## gas-phase reaction SbI3 + H2O → SbI2(OH) + HI
r²SCAN-D4//PBE0-D3(BJ) results
remark: not checked against measurements
reaction enthalpy at 298 K: 62.9 kJ mol⁻¹

## the gas-phase ligand exchange SiHCl3 + AlI3 → SiCl3I + AlHI2
PBE0-D3(BJ)//ωB97X-D3(BJ) results
remark: not checked against measurements
enthalpy of reaction at 298 K: 70.3 kJ mol⁻¹

## gas-phase reaction Sc(OiPr)3 + H2O → Sc(OH)(OiPr)2 + iPrOH
ωB97M-V//PBE0-D3(BJ) results
remark: not checked against measurements
reaction enthalpy at 298 K: 7.2 kJ mol⁻¹
free energy change ΔG for the reaction at 298 K, 1 bar: -2 kJ mol⁻¹
free energy change ΔG for the reaction at 500 K, 1 bar: -10 kJ mol⁻¹
free energy change ΔG for the reaction at 700 K, 1 bar: -20 kJ mol⁻¹

## gas-phase reaction RuOF → RuO + F
rev-vdW-DF2//PBE0-D3(BJ) results
remark: not checked against measurements; a ground state's spin is unsure; spin-orbit coupling is treated only roughly
reaction enthalpy at 298 K: 513.3 kJ mol⁻¹